DFT results

Na2H2P2O7 (Fddd) by r2SCAN => V_zz(Na) 0.97 ×10²¹ V/m², η of the EFG at Na 0.04, Na NQCC (absolute value) 2.45 MHz, highest zero-field quadrupole resonance frequency of the Na nuclei 1.22 MHz, V_zz(P) 5.12 ×10²¹ V/m², η of the EFG at P 0.59
AuCuSb2Sr2 (No. 187) by r2SCAN+rVV10 => V_zz(Sr) -0.29 ×10²¹ V/m², η of the EFG at Sr 0.00, Sr NQCC (absolute value) 2.11 MHz, highest zero-field quadrupole resonance frequency of the Sr nuclei 0.352 MHz, V_zz(Cu) 6.88 ×10²¹ V/m², η of the EFG at Cu 0.00
Br8Fe2Sb (No. 12) by r2SCAN+U+rVV10 => V_zz(Fe) 12.2 ×10²¹ V/m², η of the EFG at Fe 0.57, V_zz(Sb) -3.94 ×10²¹ V/m², η of the EFG at Sb 0.78, Sb NQCC (absolute value) 51.8 MHz, highest zero-field quadrupole resonance frequency of the Sb nuclei 14.2 MHz
AlPd5Y (No. 123) by r2SCAN => V_zz(Y) -1.00 ×10²¹ V/m², η of the EFG at Y 0.00, V_zz(Al) -0.44 ×10²¹ V/m², η of the EFG at Al 0.00, Al NQCC (absolute value) 1.57 MHz, highest zero-field quadrupole resonance frequency of the Al nuclei 0.471 MHz
SrBiSb (P21/m) by r2SCAN+rVV10 => V_zz(Sr) 1.99 ×10²¹ V/m², η of the EFG at Sr 0.06, Sr NQCC (absolute value) 14.7 MHz, highest zero-field quadrupole resonance frequency of the Sr nuclei 2.45 MHz, V_zz(Bi) -81.8 ×10²¹ V/m², η of the EFG at Bi 0.13
AgAs2CuSr (No. 129) by r2SCAN => V_zz(Sr) 1.58 ×10²¹ V/m², η of the EFG at Sr 0.00, Sr NQCC (absolute value) 11.7 MHz, highest zero-field quadrupole resonance frequency of the Sr nuclei 1.94 MHz, V_zz(Cu) 0.82 ×10²¹ V/m², η of the EFG at Cu 0.00
NbYZr2 (No. 123) by r2SCAN => V_zz(Y) -6.77 ×10²¹ V/m², η of the EFG at Y 0.00, V_zz(Zr) 6.29 ×10²¹ V/m², η of the EFG at Zr 0.00, Zr NQCC (absolute value) 26.8 MHz, highest zero-field quadrupole resonance frequency of the Zr nuclei 8.03 MHz
Cs2NaRuF6 (Fm-3m) by r2SCAN => V_zz(Cs) 1.72 ×10²¹ V/m², η of the EFG at Cs 0.00, Cs NQCC (absolute value) 0.142 MHz, highest zero-field quadrupole resonance frequency of the Cs nuclei 0.031 MHz, V_zz(Na) -0.27 ×10²¹ V/m², η of the EFG at Na 0.00
Ag4AlS8Y3 (No. 12) by r2SCAN+rVV10 => V_zz(Al) 4.40 ×10²¹ V/m², η of the EFG at Al 0.08, Al NQCC (absolute value) 15.6 MHz, highest zero-field quadrupole resonance frequency of the Al nuclei 4.68 MHz
C10H11BrN3O3Re (No. 2) by r2SCAN+rVV10 => V_zz(Re) 12.2 ×10²¹ V/m², η of the EFG at Re 0.14, Re NQCC (absolute value) 573 MHz, highest zero-field quadrupole resonance frequency of the Re nuclei 171 MHz, V_zz(Br) 26.8 ×10²¹ V/m², η of the EFG at Br 0.23
LaRhTeO6 (P-31c) by r2SCAN => V_zz(Te) 5.19 ×10²¹ V/m², η of the EFG at Te 0.00, V_zz(O) -10.5 ×10²¹ V/m², η of the EFG at O 0.80, O NQCC (absolute value) 6.48 MHz, highest zero-field quadrupole resonance frequency of the O nuclei 1.77 MHz
LiN8NdP4 (No. 62) by r2SCAN => V_zz(Li) 0.085 ×10²¹ V/m², η of the EFG at Li 0.76, Li NQCC (absolute value) 0.083 MHz, highest zero-field quadrupole resonance frequency of the Li nuclei 0.045 MHz
changchengite (BiIrS) by r2SCAN => V_zz(Bi) 105 ×10²¹ V/m², η of the EFG at Bi 0.00, Bi NQCC (absolute value) 1075 MHz, highest zero-field quadrupole resonance frequency of the Bi nuclei 179 MHz, V_zz(S) -0.70 ×10²¹ V/m², η of the EFG at S 0.00
Cu2MnSiTe4 (No. 121) by r2SCAN+rVV10 => V_zz(Cu) -0.59 ×10²¹ V/m², η of the EFG at Cu 0.02, Cu NQCC (absolute value) 3.14 MHz, highest zero-field quadrupole resonance frequency of the Cu nuclei 1.57 MHz, V_zz(Mn) 2.30 ×10²¹ V/m², η of the EFG at Mn 0.01
Cu4NiRh (No. 123) by r2SCAN => V_zz(Ni) -0.75 ×10²¹ V/m², η of the EFG at Ni 0.00, Ni NQCC (absolute value) 2.95 MHz, highest zero-field quadrupole resonance frequency of the Ni nuclei 1.47 MHz, V_zz(Rh) -3.44 ×10²¹ V/m², η of the EFG at Rh 0.00
BaLaSb2Se6 (No. 14) by r2SCAN+rVV10 => V_zz(Ba) 6.28 ×10²¹ V/m², η of the EFG at Ba 0.21, Ba NQCC (absolute value) 35.9 MHz, highest zero-field quadrupole resonance frequency of the Ba nuclei 18.1 MHz, V_zz(La) 4.74 ×10²¹ V/m², η of the EFG at La 0.98
Ca3Rh4Si4 (No. 217) by r2SCAN => V_zz(Ca) -6.69 ×10²¹ V/m², η of the EFG at Ca 0.00, Ca NQCC (absolute value) 6.60 MHz, highest zero-field quadrupole resonance frequency of the Ca nuclei 1.41 MHz, V_zz(Rh) -2.29 ×10²¹ V/m², η of the EFG at Rh 0.00
AlMnRuTa (No. 99) by r2SCAN => V_zz(Al) -1.27 ×10²¹ V/m², η of the EFG at Al 0.11, Al NQCC (absolute value) 4.50 MHz, highest zero-field quadrupole resonance frequency of the Al nuclei 1.35 MHz
NiTe4V (No. 12) by r2SCAN+rVV10 => V_zz(Ni) 1.41 ×10²¹ V/m², η of the EFG at Ni 0.82, Ni NQCC (absolute value) 5.53 MHz, highest zero-field quadrupole resonance frequency of the Ni nuclei 3.06 MHz, V_zz(V) -4.37 ×10²¹ V/m², η of the EFG at V 0.77
GaO6RhSr3 (No. 167) by r2SCAN => V_zz(Sr) 6.23 ×10²¹ V/m², η of the EFG at Sr 0.33, Sr NQCC (absolute value) 46.0 MHz, highest zero-field quadrupole resonance frequency of the Sr nuclei 7.59 MHz, V_zz(Ga) -3.99 ×10²¹ V/m², η of the EFG at Ga 0.00
NbSc3 (No. 139) by r2SCAN => V_zz(Nb) -3.79 ×10²¹ V/m², η of the EFG at Nb 0.00, Nb NQCC (absolute value) 29.4 MHz, highest zero-field quadrupole resonance frequency of the Nb nuclei 4.89 MHz
AgIn3Sn (No. 69) by r2SCAN => V_zz(Ag) -2.59 ×10²¹ V/m², η of the EFG at Ag 0.62
H8K3LiZn2 (No. 164) by r2SCAN => V_zz(Li) -0.015 ×10²¹ V/m², η of the EFG at Li 0.00, Li NQCC (absolute value) 0.015 MHz, highest zero-field quadrupole resonance frequency of the Li nuclei 0.007 MHz, V_zz(Zn) -4.04 ×10²¹ V/m², η of the EFG at Zn 0.00
MnGa2I2Cl6 (C2/m) by r2SCAN+U+rVV10 => V_zz(Mn) -1.49 ×10²¹ V/m², η of the EFG at Mn 0.60, Mn NQCC (absolute value) 11.9 MHz, highest zero-field quadrupole resonance frequency of the Mn nuclei 3.36 MHz, V_zz(Ga) -4.87 ×10²¹ V/m², η of the EFG at Ga 0.44